First-principles data

orthorhombic ordered Na0.5Li0.5FeF3 in Amm2, #38, uniaxially strained by +1% along [100], zero transverse strain
functional: PBEsol+U
maximum local spin moment: 3.756 μB

orthorhombic MnFePtNi in Pmmm, #47
functional: DFT (r2SCAN)
magnetization M: 2.02 μB per atom

trigonal Ru6Ir in P-3m1, #164, +1.6% (10-10) biaxial strain
functional: DFT-PBEsol
mean atomic volume: 13.7 Å³ per atom

rhombohedral ZrSi5N8 in R-3m, #166
functional: GFN1-xTB (tight binding)
remark: without LO-TO splitting
highest-frequency Γ mode without LO–TO splitting: 757 cm-1